Computed values

Calculations on the etch step (*N)2Si(OH)2 + H2O(g) + H2O(g) → (*N)Si(OH)3 + *NH + H2O(g) (H2O breaking the Si-N back bond, with a second H2O as the proton's relay; once the site has reacted with 1 H2O; the site also has a dative bond to *NH2) on β-Si3N4(0001) with 6.0 × 10¹⁴ OH/cm² and 6.0 × 10¹⁴ NH/cm² (1.50 nm² cell) with HSE06-D3(BJ)//r2SCAN+rVV10 (remark: not checked against measurements; the surface is metastable, as it has a lower form) yield a combined adsorption energy E_ads of both molecules in the pre-reaction complex (negative if favourable) of -1.21 eV.

Calculations on the reaction O-H* + BCl3 + NMe3 → O-BCl2* + NMe3·HCl (first ligand exchange) on (101) face of α-cristobalite (SiO2) bearing 4.9 single silanols (≡Si–OH) per square nanometre (1.63 nm² cell) with RPBE//r2SCAN+rVV10 (remark: not checked against measurements) yield an E_ads of both molecules co-adsorbed before reaction, negative when bound of -0.61 eV and a reaction energy from separated reactants to separated products at the most favorable site found of -0.73 eV.

With HSE06-D3(BJ)//r2SCAN+rVV10, we obtain for the etch step (*Si)Ge(OH)3 + H2O(g) + H2O(g) → *SiH + Ge(OH)4(g) + H2O(g) (H2O breaking the last Ge-Si back bond, with a second H2O as the proton's relay; once the site has reacted with 2 H2O) on H-terminated Si0.5Ge0.5(100)-(2×1) with one H per dimer atom (at the Ge that starts bonded to O at 1.78, O at 1.79, O at 1.80 and Si at 2.40 Å, whose 2.40 Å bond breaks, 1.22 nm² cell) (remark: not checked against measurements; one random arrangement of the alloy) a combined adsorption energy E_ads of both molecules in the pre-reaction complex (negative if favourable) of -0.95 eV.